Crystal, Symmetry, Case, Theory, Remark, Result
Pt2La3CaSi2, "Cm, #8", -, r²SCAN, -, DOS near EF (about ±0.4 eV) 0.698 states/eV per atom; total energy with respect to the Pm-ordered phase 4.753 meV per atom
Ag5SbS4, "C2/m, #12", -, r²SCAN, -, E_form -0.1 eV atom⁻¹
post-perovskite PtCaO3, -, -, GLLB-SC, -, average electron effective mass 1.27 m_0
C32H34N2O2S2, "P-1, #2", -, r²SCAN+D3(BJ), doubtful, average electron effective mass 3.04 m_0
Al5PtCoTa, "Pmm2, #25", -, EAM (force field), doubtful: it relaxed to a cell whose proportions differ from the given one's by over 8%, VRH shear modulus G 34.90 GPa; aggregate Young's modulus Y (VRH) 95.86 GPa; ν (Hill average) 0.374; longitudinal wave speed cL in a polycrystal 4.756 km/s; transverse wave speed cT in a polycrystalline solid 2.137 km/s; Debye temperature from elastic constants 287.9 K
Al3NiPd2Zr3, "P-62m, #189", uniaxial strain ε = +1% along [11-20], r²SCAN, -, "DOS near EF (about ±0.2 eV) 0.392 states/eV per atom; elastic strain energy 0.694 meV per atom; σ (uniaxial, tension positive) 1.469 GPa"
Co10MoAl, "R-3, #148", -, GGA-PBEsol, -, E_form 0.0 eV atom⁻¹
elemental chlorine (Cl), "Cmce, #64", -, HSE06+D3, -, lowest zone-center optical phonon frequency (negative if imaginary) 27.72 cm⁻¹
TiNb5NiPt, Pmm2, +1.5% biaxial strain in the (100) plane, HSE, -, DOS near EF (about ±0.2 eV) 0.494 states/eV per atom; elastic strain energy 9.120 meV per atom; average in-plane stress (tensile positive) 5.851 GPa
ScCo2O6, "P-31m, #162", with the lattice vectors of Co2BiO6, PBEsol+DMFT, -, largest long-lived d-shell local moment in the paramagnetic state 1.170 μB; largest instantaneous d-shell moment m_inst 1.801 μB; quasiparticle mass enhancement 2.465
Al2Gd3Ge2, "Cmcm, #63", -, PBE+U, -, largest atomic spin magnetic moment 7.020 μB
In3SiSn4, "Cmmm, #65", -, PET-OMAD-S (machine-learned potential), doubtful, bulk modulus B 50 GPa
C7H4NiO2S7, C2/c, at 1 GPa, TASK, doubtful, average electron effective mass 5.30 m_0
V5Pd, C2/m, -, PET-OMAD-S (machine-learned potential), -, VRH shear modulus G 58.58 GPa; aggregate Young's modulus Y (VRH) 159.2 GPa; ν (Hill average) 0.359; longitudinal wave speed cL in a polycrystal 5.920 km/s; transverse wave speed cT in a polycrystalline solid 2.779 km/s; Debye temperature from elastic constants 394.3 K
Al2Au2SeS3, "C2, #5", with the lattice vectors of Ag2Al2SeS3, HSE, -, theoretical band-gap energy 2.7 eV
SnNbHf2S8, "P2/m, #10", "+2% strain along [001], no Poisson relaxation", r²SCAN+D3(BJ), -, average nearest-neighbour interatomic distance 2.511 Å; shortest Nb–neighbor distance in the first coordination shell 2.486 Å; maximum first-shell bond length around niobium 2.497 Å
Sn4Fe, "P4/mcc, #124", biaxially strained by +1% in the (001) plane, r²SCAN, doubtful, DOS near EF (about ±0.2 eV) 0.437 states/eV per atom; elastic strain energy 2.793 meV per atom; average in-plane stress (tensile positive) 1.928 GPa
RuTaHf2, "P4/mmm, #123", -, WC, -, DOS near EF (about ±0.2 eV) 0.888 states/eV per atom; Fermi-surface average of vF 4.253 10⁵ m/s
mu-Co7Nb6, -, -, r²SCAN, -, atomic volume 14 A^3/atom
TiSHCl, "R3m, #160", biaxially strained by +0.8% in the (0001) plane, HSE06+D3, -, atomic volume 15 A^3/atom
BeHg3S4, P-43m, -, TASK, -, average electron effective mass 0.17 m_0
Gd2C, R-3m, -, HSE, -, bulk modulus B 51 GPa
Ta2Re2Se5Te3, P3m1, -, rev-vdW-DF2, -, DOS near EF (about ±0.4 eV) 0.750 states/eV per atom; spin polarization near the Fermi level 3.31 %; largest atomic spin magnetic moment 0.307 μB
Al2Se3S2, "Cm, #8", uniaxial strain ε = +1% along [010], GGA-PBEsol, doubtful: two programs disagree under PBEsol, directionally averaged hole effective mass (harmonic mean) 1.565 m_0